* Ta2Nb4O15 (No. 8): HSE06@PBE theoretical VBM–CBM gap 4.67 eV
* (111) Co surface (No. 225), 8.1 Å slab: DFT-r2SCAN magnetization M 1.80 μ_B/atom
* TiHfCN (R3m), neutral Hf vacancy, 28-atom cell: MS2 electronic density of states near the Fermi level (within about 0.4 eV) 0.197 states/eV per atom
* (110) 3C-AlN surface, 7.7 Å slab: DFT-HSE06 E_vac − E_CBM 2.79 eV; vs observed: AlN (wurtzite, P63mc): electron affinity 1.9 eV (298 K)
* cubic BaTiO3 (Pm-3m): DFT-r2SCAN theoretical VBM–CBM gap 2.15 eV; vs observed: band gap 3.41 eV (thermal gap from high-temperature equilibrium conductivity (above 600 C), conductivity minimum vs PO2)
* YSc3In2P2N4 (C2/m): DFT-PBEsol (remark: doubtful: the cell and its end members may not have kept one structure) ΔE_mix vs. C2/m YSc3In2N6 and C2/m YSc3In2P6 191.7 meV atom⁻¹
* (101) Ni2B surface (No. 140), 8.1 Å slab: PBE+rVV10L theoretical VBM–CBM gap 0.00 eV; vs observed: bulk Ni2B (I4/mcm): band gap 0 eV (metallic, no gap)
* Heusler FeCo2In, Pt_Co center, substitution level 1/16: DFT-PBEsol total magnetization of the cell 41.24 μB, highest spin moment of any atom 2.845 μB
* TiMoAl6 (No. 123), Zr_Ti center, -1.2% biaxial strain in the (001) plane, 1/4 doping: DFT-PBE (remark: doubtful: it includes the strain energy of another functional's geometry) substitution energy 0.10 eV
* MgZnF4 (I41md): DFT-r2SCAN max. Γ phonon freq. (computed cell) 524.5 cm-1, ΔE_mix vs. P42/mnm MgF2 and P42/mnm ZnF2 1.562 meV atom⁻¹
* luzonite-type InGa3P4: DFT-PBE mean atomic volume 22.2 Å³/atom
* α-quartz GeO2 (P3221), (0001) surface, 9.5 Å film: DFT-PBEsol IP 8.26 eV
* RhCuAl4 (I422), neutral Al vacancy, 24-atom cell: DFT-PBE electronic density of states near the Fermi level (within about 0.4 eV) 0.424 states/eV per atom
* In3GaP4 (P-43m): PET-MAD-S 1.6 (machine-learned potential) enthalpy of formation -0.39 eV per atom
* (010) GeCSi6 surface (No. 8), 5.6 Å slab: DFT-PBEsol electronic density of states near the Fermi level (within about 0.2 eV) 0.252 states/eV per atom
* anatase TiO2 (I41/amd), (110) surface, 12.0 Å film: RPBE IP 6.65 eV; vs observed: TiO2 (anatase, I41/amd): ionisation energy 7.3 eV (valence band maximum relative to vacuum)